Calculated properties

periodic stack of TiO₂ and ZrO₂ (110) layers sharing one rutile lattice, 1 and 3 cation planes in turn, stress-free, space group Pm, the ideal rutile cell's axes a ≤ b | DFT (PBEsol) (remark: not checked against measurements) | lattice parameter a: 4.804 Å | b-axis length: 4.804 Å | unit-cell dimension c: 3.198 Å | volume per f.u.: 36.89 Å3 | largest departure of a unit-cell angle from 90°: 0.7 °
Si, defect pair of the oxygen interstitial and an indium substitutional, charge 0, spin 1/2, about Cs symmetry, nucleus: Si with 4 Si at 2.35 to 2.37 Å, 3.73 Å from the atom with the most spin, mean of 2 alike | HSE06 hybrid DFT | net spin within the atom's Voronoi cell: 0.031 electrons | s-projected spin magnetization within the atom's PAW sphere: 0.002 electrons | integrated p spin density inside the atomic PAW sphere: 0.013 electrons | d-projected spin magnetization within the atom's PAW sphere: 0.001 electrons
fluorite CaF₂, defect pair of the hydrogen interstitial and an oxygen-on-fluorine substitution, charge 0, C3v symmetry, local vibrational mode: the highest of 2, mainly a stretch of O-H | r2SCAN meta-GGA | KE(defect H)/KE(mode): 0.94 | KE(defect O)/KE(mode): 0.06 | angular deviation from ⟨111⟩ of the motion of the hydrogen atom in the defect: 0 °
TiN (Fm-3m), (3 -1 1) surface, unreconstructed, vicinal to (100), second lowest-energy edge termination in PBEsol at midway chemical potentials, whose least coordinated atom is Ti with 3 neighbours, with 0.5 fewer N atoms per period than the crystal and its terraces would have | LDA on rescaled PBEsol geometries (remark: not checked against measurements) | work function φ: 3.58 eV
(0001) surface of β-Si₃N₄ with NH₂ and NH coverages of 6.0 and 6.0 nm⁻², S atom (in CH3O3S, which has no bond to the surface; bonded to 3 O and C; accepting an H bond from N) of reacted MeSO3H (split into CH3O3S (with no bond to the surface) and H (on N)), coverage 0.67 per nm² | r²SCAN ΔSCF on r²SCAN+rVV10 geometries (remark: its lab check passed, but had no case like this; other products may be lower) | EB(S 2p3/2) (adsorbate-free surface E_vac = 0, calibrated to one experimental line): 171.76 eV
HfO₂ in the polar orthorhombic Pca2_1 structure doped with Si at 3.12% of cation sites and containing uncompensated O vacancies at 1.56% of O sites, stress-free, one quasi-random Hf31SiO63 cell | r²SCAN+rVV10 | average volume per cation: 32.81 Å3 | mean polar off-site displacement of the anion sublattice from fluorite: 0.274 Å
bimolecular gas-phase abstraction step H + Zn(C₂H₅)₂ → Zn(C₂H₄)(C₂H₅) + H₂ | CCSD(T)//ωB97X-D3(BJ) | heat of reaction ΔH at 298 K: -45.1 kJ mol⁻¹
sublimation 1/2 Ga2(mmp)2Cl4(s) → GaC5Cl2H11O2(g), molecular crystal, space group P21/c, 2 formula units per primitive cell | r²SCAN+rVV10//rev-vdW-DF2 (remark: the same calculation in rev-vdW-DF2 missed its lab check on differences between like compounds) | static sublimation energy without vibrational contributions: 162.8 kJ mol⁻¹ | latent heat of sublimation at 298 K: 156.9 kJ mol⁻¹
am-In₂O₃, O atom (bonded to 5 In at 2.17 to 2.53 Å), defect-free, quenched sample 4 | LAK on r²SCAN geometries (remark: such values missed their lab check; a learned potential made the glass) | ¹⁷O NMR quadrupolar coupling parameter C_Q: 2.02 MHz
the reaction CH3CCH3* → CH3CCH2* + H* on Co/Si-terminated CoSi(100) | rev-vdW-DF2 | TS C···H distance (bond cleavage): 1.75 Å | abs(ν_imag) at the TS, rigid slab: 553 cm-1 | Bader charge on the adsorbate in the transition state (net): -0.80 e | ZPVE correction to the forward barrier height: -0.10 eV
m-ZrO₂, titanium-on-zirconium substitution, charge +2, spin 1, about C1 symmetry, nucleus: O with 1 Ti at 2.11 Å and 2 Zr at 2.27 to 2.33 Å, with the most spin | PBEsol on HSE06 geometries (remark: a lower, rearranged state exists) | isotropic ¹⁷O HFCC: -11.7 MHz | ¹⁷O dipolar hyperfine coupling T (A∥ = a_iso + 2T): -43.9 MHz | CQ(¹⁷O): -9.01 MHz | net spin within the atom's Voronoi cell: 0.619 electrons
t-phase HfO₂ (P42/nmc) with 18.8% In (cation-site basis) and 4.69% compensating O vacancies (O-site basis), stress-free, one quasi-random Hf26In6O61 cell | r²SCAN+rVV10 (remark: not checked against measurements; the tetragonal cell is distorted, and is tetragonal only on average) | tr(ε∞)/3: 4.66